{"compound": "La4IrO7", "space_group": "C2/m", "system": "(20-1) surface", "method": "r2SCAN", "surface energy [J/m^2]": 0.73}
{"compound": "cubic CaAuBi(1 1 0) slab", "space_group": "F-43m, No. 216", "method": "r2SCAN", "surface energy [J/m^2]": 0.70}
{"compound": "orthorhombic FeAlTiO5(1 1 0) slab", "space_group": "Cmc21, No. 36", "method": "r2SCAN", "surface energy [J/m^2]": 1.00}
{"compound": "Sb2C4O5F12", "space_group": "C2/c", "system": "(11-1) surface", "method": "r2SCAN+D4", "surface energy [J/m^2]": 0.07}
{"compound": "monoclinic RbLa(SeO3)2(0 0 1) slab", "space_group": "C2/c, No. 15", "method": "r2SCAN+rVV10", "surface energy [J/m^2]": 0.40}
{"compound": "orthorhombic Sm4AlS2(0 2 3) slab", "space_group": "Cmcm, No. 63", "method": "r2SCAN+rVV10", "surface energy [J/m^2]": 1.10}
{"compound": "orthorhombic LaAg2Bi2(1 1 1) slab", "space_group": "Cmcm, No. 63", "method": "r2SCAN+rVV10", "surface energy [J/m^2]": 0.92}
{"compound": "orthorhombic Fe5Ir3(1 1 1) slab", "space_group": "Cmmm, No. 65", "method": "r2SCAN", "surface energy [J/m^2]": 2.58}